Simulation summary

* TS1 of aqueous Zn-Te oxidation by Br2 in the ZnTe cluster model Zn(OH)(H2O)2-TeH, 3 further explicit waters, etchant at 1 mol/L, multistep oxidation; at this point: Te-Br forms: B3LYP-D4/C-PCM Zn-Te bond distance (bond to the leaving group) 2.594 angstrom, imaginary frequency (absolute value) 69 cm-1
* fourth transition state in the aqueous oxidation of the Zn-Te bond of Zn(OH)(H2O)2-TeH (a cluster model of ZnTe) by Br2, 3 further explicit waters, etchant at 1 mol/L, multistep oxidation; at this point: Zn-Br forms and Zn-Te breaks: B3LYP-D4/C-PCM (remark: the vibrations don't confirm a saddle) Zn-Te bond distance (bond to the leaving group) 2.910 angstrom, imaginary frequency (absolute value) 26 cm-1, d(Zn–Br) of the forming bond 2.786 angstrom, ∠(forming bond, bond to LG) 62 deg